Computed values

When ordered In₀.₅Ga₀.₅P₀.₅As₀.₅ (space group P3m1) (+0.8% isotropic strain within the (101̄0) plane) is calculated with DFT-HSE06, the cell volume per atom is 24.6 Å^3/atom.

When Bi₂OSe₂ (space group C2/m) is calculated with HLE16, the ⟨ε∞⟩ is 8.510 and the long-wavelength index of refraction (isotropic average) is 2.917.

When Ti2S2SeTe (space group P3m1) is calculated with DFT (LDA), the electronic density of states near the Fermi level (within about 0.2 eV) is 0.392 states/eV per atom.

We ran DFT-r2SCAN on LuInC3N6 (space group R3) and found that its CBM effective mass is 0.70 m_0.

When rutile MoO₂ is calculated with r²SCAN+SOC, the magnetic moment is 0.67 Bohr magnetons per atom.

When AgCu₄Sr (space group R3m) is calculated with DFT-r2SCAN, the cell volume per atom is 17.0 Å^3/atom.

When ordered Si₀.₅Ge₀.₂₅Sn₀.₂₅ (space group Fmm2) is calculated with r²SCAN+rVV10, the calculated electronic band gap is 0.00 eV.

We ran TASK on CsSn4Bi3 (space group P4/mmm) and found that its electronic density of states near the Fermi level (within about 0.2 eV) is 0.385 states/eV per atom.

When ordered InP₀.₂₅As₀.₅Sb₀.₂₅ (space group R3m) is calculated with DFT-HSE06, the formation energy is -0.29 eV atom⁻¹.

We ran MACE-MPA-0+D3(BJ) (machine-learned potential) on CaMgO₆Pt₂ (space group R3) and found that its wavenumber of the lowest-lying optical phonon at the Brillouin zone centre (negative if imaginary) is 154.3 cm-1.

We ran DFT-r2SCAN on CdHg₂SSeTe (space group P2₁) and found that its maximum zone-centre vibrational frequency of the computational cell is 261.9 cm-1 and its mixing energy relative to CdHg₂S₂Se and CdHg₂Te₂Se in the Cmc21 structure is 6.276 meV/atom.

We ran vdW-DF-cx on Ag₃BiO₆Tl₂ (space group C2/m) (-0.8% isotropic strain within the (100) plane) and found that its calculated min. direct gap is 1.390 eV.

When ordered LiAlS₀.₅Se₁.₅ (space group C2) is calculated with DFT-PBEsol (remark: without LO-TO splitting), the ω_max(Γ) is 411 cm-1.

We ran GW (G0W0 from HSE06) on NaLi2F3 (space group I4/mmm) and found that its calculated electronic band gap is 10.59 eV.

We ran DFT-PBEsol on ordered Ba₀.₂₅Sr₀.₂₅Ca₀.₅O₂ (space group C2/m) (remark: doubtful: the cell and its end members may not have kept one structure) and found that its mixing energy relative to SrCaO₄ and BaCaO₄ in the C2/m structure is 11.01 meV/atom.

When CsLi2F3 (space group I4/mmm) is calculated with DFT-HSE06, the calculated min. direct gap is 9.449 eV.